V6AlZn (Pm-3) was studied in DFT (r2SCAN), where its volume equals 13 Å3/atom.
Sr2CaTe3 (P-3m1) was studied in DFT (PBEsol), where its reciprocal of the direction-averaged inverse hole effective mass equals 0.318 m_0, its modulus of rigidity (Hill average) equals 22.91 GPa, its Young's modulus E in the Hill approximation equals 57.05 GPa, its C11 equals 65.83 GPa and its C12 equals 19.25 GPa.
Cs2Pb2I2Cl3Br (Amm2) was studied in BEEF-vdW, where its ΔHf equals -1.5 eV per atom.
Within r2SCAN+D3(BJ), Xe (P63/mmc) (pressure: 3 GPa) is found to have a minimum optical phonon frequency ω_min at the Γ point (imaginary modes negative) of 39.33 cm-1.
Within DFT (r2SCAN), TiAl (Cm) is found to have a mean first-shell distance at the Ti site of 2.899 Å.
Au2Cu2SnSb (I4mm) ((001)-plane biaxial strain: +1%) was studied in DFT (r2SCAN), where its strain perpendicular to the (001) plane equals -1.087 %.
InGaSTe2 (Cc) was studied in DFT (r2SCAN), where its total (electronic + ionic) dielectric constant equals 11.
BeO2 (Pa-3) was studied in DFT (LDA), where its average electron effective mass equals 1.69 m_0.
Within DFT (PBEsol), AuMgBi (R-3m) is found to have a density of 9.713 g/cm³, a mean nearest-neighbour distance of 2.754 Å, an a-axis lattice constant of 4.675 Å, a c-axis lattice parameter of 23.32 Å and a mean bond length between the Au site and its 10 nearest neighbours of 3.190 Å.
Cu2HgSiSeTe3 (Cm) was studied in PET-OMAD-S (machine-learned potential), where its volume equals 26 Å3/atom.
Within DFT (r2SCAN), RbSrCO3F (P-6m2) ((10-10)-plane biaxial strain: -1%) is found to have a total (electronic + ionic) dielectric constant of 7.
Cu2ZnSiS2Se2 (Fmm2) (at 2 GPa) was studied in DD-PBE0, where its calculated lowest direct band-gap energy E_dir equals 1.886 eV.
Within DFT (r2SCAN), TiNbC2 (Pmm2) is found to have a volume of 11 Å3/atom.
Within DFT (LDA), HfNb2TaN4 (P3m1) (on the lattice of HfNb2VN4) is found to have a D(E) averaged from about 0.2 eV below to about 0.2 eV above EF of 0.178 states/eV per atom.
Within DFT (PBEsol), La2GeCN4F2 (C2/m) is found to have an average high-frequency dielectric constant of 4.936 and a n∞ (orientational average) of 2.222.
Within hybrid DFT (HSE06), ZnHgO2 (C2/c) is found to have a ΔHf of -0.8 eV per atom.
Within DFT (r2SCAN), NaBiF6 (R-3) is found to have a density of 4.718 g/cm³ and a mean nearest-neighbour distance of 2.044 Å.
HfPdNi2Ge2 (P4mm) was studied in DFT (r2SCAN), where its a-axis lattice constant equals 3.762 Å, its c-axis lattice parameter equals 6.210 Å, its density equals 10.35 g/cm³, its mean nearest-neighbour distance equals 2.459 Å, its min. Pd–1NN distance equals 2.546 Å and its maximum distance from Pd to its first-shell neighbors equals 3.289 Å.
MgBi4O8 (P-1) was studied in r2SCAN+D3(BJ)-ATM, where its average electron effective mass equals 0.66 m_0.
ScGeS (P4/nmm) was studied in rMS-RPBEl, where its D(E) averaged from about 0.2 eV below to about 0.2 eV above EF equals 0.303 states/eV per atom.
Within MVS, HfTi2PtS8 (C2/m) is found to have a calculated lowest direct band-gap energy E_dir of 0.481 eV.
Within DFT (r2SCAN), Zn3S2Se (I-4m2) is found to have a calculated lowest direct band-gap energy E_dir of 2.328 eV.
RuRh2Al3 (P4/mmm) was studied in DFT (r2SCAN), where its density equals 8.127 g/cm³, its mean nearest-neighbour distance equals 2.561 Å, its a-axis lattice constant equals 2.981 Å, its c-axis lattice parameter equals 8.917 Å and its mean bond length between the Rh site and its 14 nearest neighbours equals 2.758 Å.
Within PET-MAD-S 1.6 (machine-learned potential), ZnCd2HgSe4 (Cm) is found to have a ΔHf of -0.6 eV per atom.